DFT results

HSE06 run on Ga2AlN2As in P63mc (remark: doubtful: it includes the strain energy of another functional's geometry) finished: ΔH_f = -0.23 eV atom⁻¹
PBEsol run on VSi4C4Sn in Cm finished: average volume per atom = 11.9 Å3/atom
r2SCAN run on Y2ZnSnO6 in C2/m finished: conduction-band effective mass = 0.44 m_e
PBEsol run on ZrNiSi3 in Cmmm finished: density of states N(E) averaged over approximately E_F ± 0.2 eV = 0.211 states/eV per atom
r²SCAN+SOC run on SmCo2P2 in I4/mmm, +1.6% [001] uniaxial strain (remark: doubtful: the cells may be in different spin or electronic states, so their differences needn't come from the stated change) finished: density of states N(E) averaged over approximately E_F ± 0.2 eV = 1.007 states/eV per atom, maximum atom-resolved spin moment = 5.206 μB, maximum absolute m_orb over all atomic sites = 0.734 μB
rVV10 run on C7H7IN2O in P-1, at 2 GPa finished: average volume per atom = 10.1 Å3/atom
PBEsol run on Sc6WO12 in R-3, +1% [1-100] uniaxial strain finished: hole effective mass (harmonic mean over directions) = 1.081 m_e, ΔE vs. the undeformed cell = 0.540 meV atom⁻¹, uniaxial stress σ (positive in tension) = 1.729 GPa
r2SCAN run on PbSn4Se5 in C2/m, +1.2% biaxial strain in the (001) plane finished: cell length a = 14.36 angstrom, lattice constant b = 4.330 angstrom, length of lattice vector c = 10.39 angstrom, crystal density = 6.356 g/cm^3, mean nearest-neighbor separation = 3.011 angstrom, shortest Pb–neighbor distance in the first coordination shell = 3.068 angstrom
HSE06 run on TaCr5 in Cmmm, lattice parameters set to VCr5 values finished: density of states N(E) averaged over approximately E_F ± 0.2 eV = 0.415 states/eV per atom
RPA@PBEsol run on TaFe2Al in P4/mmm (remark: doubtful: it includes the strain energy of another functional's geometry) finished: ΔH_f = -0.31 eV atom⁻¹
HSE06 run on In2PAs in P-3m1 (remark: doubtful: it includes the strain energy of another functional's geometry) finished: ΔH_f = 0.00 eV atom⁻¹
r2SCAN run on Sr2MnO3 in C2/c, +1% equibiaxial strain in (001) (remark: not the ground state) finished: conduction-band effective mass = 0.40 m_e
r2SCAN run on Ta3Au2 in I4/mmm finished: density of states N(E) averaged over approximately E_F ± 0.2 eV = 0.568 states/eV per atom
PBEsol run on NiPtAu2Ag4 in Pm, +1.5% equibiaxial strain in (001) finished: average volume per atom = 15.9 Å3/atom
B3PW91 run on Mg2Zn2SSe3 in P-421m finished: calculated E_gap = 3.37 eV
HSE06 run on MgCdZnSnS4 in I-4 finished: calculated minimum direct band gap = 2.541 eV
PBEsol run on iron monostannide in C2/m, AFM stacking of FM (010) layers finished: crystal density = 8.613 g/cm^3, mean nearest-neighbor separation = 2.564 angstrom
DSH run on CsGdS2 in P63/mmc finished: maximum atom-resolved spin moment = 6.951 μB
rMS-RPBEl run on CsCl-type CoSi in Pm-3m finished: density of states N(E) averaged over approximately E_F ± 0.2 eV = 0.569 states/eV per atom, avg. Fermi velocity v_F = 2.565 10⁵ m/s, degree of spin polarisation around E_F = -65.22 %, maximum atom-resolved spin moment = 0.905 μB
r2SCAN run on Mo2RhNi8 in C2/m finished: calculated E_gap = 0.00 eV
r2SCAN run on Sr2Au6In in Fm-3m, under 0.5 GPa (remark: doubtful) finished: density of states N(E) averaged over approximately E_F ± 0.2 eV = 0.224 states/eV per atom
HSE06 run on CsRbF4 in I41/amd (remark: doubtful: it includes the strain energy of another functional's geometry) finished: ΔH_f = -1.55 eV atom⁻¹
r2SCAN run on Y4Hf3Zr3O18 in Cm finished: average Zr-site bond length (6 nearest neighbors) = 2.079 angstrom
PBEsol run on MgZnBiSbN4 in Pc, +2% biaxial strain in the (001) plane, other dimensions held finished: calculated E_gap = 0.92 eV
HSE06 run on Be2Pb3S3Se2 in Imm2 finished: calculated minimum direct band gap = 0.269 eV
PBEsol run on TiVO4 in Pmc21, +1.5% equibiaxial strain in (001) finished: cell length a = 3.837 angstrom, lattice constant b = 8.844 angstrom, length of lattice vector c = 5.791 angstrom, crystal density = 2.751 g/cm^3, mean nearest-neighbor separation = 1.825 angstrom, shortest V–neighbor distance in the first coordination shell = 1.755 angstrom
DD-RSH-CAM run on Ga3Se2S in P3m1 finished: calculated minimum direct band gap = 2.215 eV
r2SCAN run on Zn3Cd3S5Se in P1, lattice parameters set to Mg3Zn3S5Se values finished: conduction-band effective mass = 0.17 m_e
WC run on B2 PdCu in Pm-3m finished: density of states N(E) averaged over approximately E_F ± 0.2 eV = 1.006 states/eV per atom, avg. Fermi velocity v_F = 2.992 10⁵ m/s
rev-vdW-DF2 run on Mo4Te7Se in Cm, -2.4% equibiaxial strain in (100) finished: ΔE vs. the undeformed cell = 14.96 meV atom⁻¹, direction-averaged in-plane stress σ_ip (positive for tension) = -4.101 GPa
MACE-MPA-0+D3(BJ) (machine-learned potential) run on In2Al2P3Sb in Cm, lattice parameters set to Ga2Al2P3Sb values finished: incompressibility = 107 GPa
PBEsol run on Hf2CrMn3 in R-3m finished: cell length a = 4.966 angstrom, length of lattice vector c = 11.69 angstrom, crystal density = 11.45 g/cm^3, mean nearest-neighbor separation = 2.553 angstrom, shortest Cr–neighbor distance in the first coordination shell = 2.419 angstrom, largest Cr–ligand distance in the first coordination shell = 2.419 angstrom